monolayer MoS2 on Cd(10-10)
functional: r2SCAN+rVV10 with HSE06 band edges
remark: this method failed a lab check: a barrier's change between two contacts, against spectra
n-type Schottky barrier height: 0.346 eV
p-type Schottky barrier height: 1.732 eV

I-42d MgGeP2 (001)/P-4m2 AlInP2 (001) [zincblende (100)] interface, fit 2
functional: r2SCAN+rVV10 with dielectric-dependent hybrid r2SCAN band edges
remark: not checked against measurements
VBO (MgGeP2 − AlInP2): 0.01 eV
CBO (MgGeP2 − AlInP2): -0.09 eV

film of TaNi2Ga on GaP (100)
functional: r2SCAN with HSE06 band edges
remark: this method failed its lab check
n-type Schottky barrier height: 0.93 eV
p-type Schottky barrier height: 1.30 eV

P-4m2 AlInAs2 (100) [zincblende (110)]/F-43m ZnTe (110) interface
functional: r2SCAN+rVV10
remark: not checked against measurements
VBO (AlInAs2 − ZnTe): -0.17 eV
CBO (AlInAs2 − ZnTe): -0.62 eV

film of ZrIr2 on 4H-SiC (0001)
functional: r2SCAN with HSE06 band edges
remark: this method failed its lab check
n-type Schottky barrier height: 1.60 eV
p-type Schottky barrier height: 1.53 eV

HfSSe/MoSeTe vdW heterojunction
functional: r2SCAN+rVV10 with HSE06 band edges
remark: unreliable, as it has next to no gap
CBO (HfSSe − MoSeTe): -1.284 eV

In0.8125Al0.1875Sb/In0.1875Al0.8125Sb on In0.75Ga0.25Sb(001)
functional: HSE06+SOC
CBO (In0.1875Al0.8125Sb − In0.8125Al0.1875Sb): 0.500 eV
VBO (In0.8125Al0.1875Sb − In0.1875Al0.8125Sb): 0.176 eV
theoretical energy gap of In0.8125Al0.1875Sb: 0.430 eV
theoretical energy gap of In0.1875Al0.8125Sb: 1.107 eV

Pm-3m TbHg (111)/R-3m B6O (10-11) interface
functional: r2SCAN+rVV10 with HSE06 band edges
remark: this method failed a lab check: a barrier's change between two metals on one substrate; 4f levels left out
n-type Schottky barrier height: 0.68 eV
p-type Schottky barrier height: 2.12 eV

Pm-3m ThRh3 (100) on an I4/mmm MoSi2 (001) substrate
functional: r2SCAN+rVV10
interfacial work of separation: 5.40 J/m2
minimum distance across the interface d_min: 2.22 Å
work function of ThRh3 minus that of MoSi2: 0.18 eV

Fm-3m VN (100) on a Pa-3 PtP2 (100) substrate
functional: r2SCAN+rVV10
remark: this method failed a lab check: work of separation
interfacial work of separation: 1.91 J/m2

Sc5Sn3 on GaSb(110)
functional: r2SCAN with HSE06 band edges
remark: this method failed its lab check
n-type Schottky barrier height: 0.22 eV
p-type Schottky barrier height: 0.32 eV

Hf0.4Si0.6O2/3C-SiC gate stack
functional: r2SCAN meta-GGA
remark: a learned potential made the glass; this method failed its lab check
dielectric layer mass density: 4.301 g/cc
optical permittivity of the dielectric: 2.578

Pm-3n Mo3Ge(100) on Fm-3m MgSe(100)
functional: r2SCAN+rVV10 with HSE06 band edges
remark: this method failed a lab check: a barrier's change between two metals on one substrate
n-type Schottky barrier height: 0.51 eV
p-type Schottky barrier height: 2.03 eV

P2_1 HfZrO4 (10-2) on a P4/mmm TiAl (101) substrate
functional: r2SCAN+rVV10
remark: an idealized interface; this method failed its lab check
inverse areal capacitance of the interface with ions held fixed: -1.2 m²/F
EOT adder in the frozen-ion approximation: -0.4 Å

I4_1/amd NbBO4 (110)/P6_3mc BeO (10-10) interface
functional: r2SCAN+rVV10 with HSE06 band edges
VBO (NbBO4 − BeO): -2.05 eV
CBO (NbBO4 − BeO): -7.34 eV

film of Ti3AlC2 on 4H-SiC (000-1)
functional: r2SCAN with HSE06 band edges
remark: this method failed its lab check
n-type Schottky barrier height: 0.55 eV
p-type Schottky barrier height: 2.59 eV

P2_1/m TaS3 (10-2) on a P6_3/mmc Al5C3N (0001) substrate
functional: r2SCAN+rVV10
remark: this method failed a lab check: work of separation
interfacial work of separation: 0.37 J/m2

film of LaRu2 on Si (111)
functional: r2SCAN meta-GGA
interfacial energy σ: -1.56 J/m2

In0.75Ga0.25As0.8125P0.1875/InP interface, pseudomorphic on InP(001)
functional: HSE06+SOC
CBO (InP − In0.75Ga0.25As0.8125P0.1875): 0.336 eV
VBO (In0.75Ga0.25As0.8125P0.1875 − InP): 0.419 eV
theoretical energy gap of In0.75Ga0.25As0.8125P0.1875: 0.630 eV
theoretical energy gap of InP: 1.384 eV

film of TiRh3 on AlGaSb2 (001)
functional: r2SCAN with HSE06 band edges
remark: this method failed its lab check
n-type Schottky barrier height: 0.46 eV
p-type Schottky barrier height: 0.38 eV

Fd-3m MgAl2O4(110) on P4mm BaTiO3(110)
functional: r2SCAN+rVV10
interfacial work of separation: 2.73 J/m2
minimum distance across the interface d_min: 1.83 Å
interfacial dipole: 0.52 eV

GaAs0.5P0.5/GaAs on GaAs(110)
functional: HSE06+SOC
CBO (GaAs − GaAs0.5P0.5): -0.163 eV
VBO (GaAs0.5P0.5 − GaAs): -0.172 eV
theoretical energy gap of GaAs0.5P0.5: 1.639 eV
theoretical energy gap of GaAs: 1.304 eV

R-3m MoB2(10-14) on Fm-3m AgBr(100)
functional: r2SCAN+rVV10
remark: this method failed a lab check: work of separation
interfacial work of separation: 1.22 J/m2

film of AgZn on In2AsP (001)
functional: r2SCAN meta-GGA
interfacial energy σ: 0.58 J/m2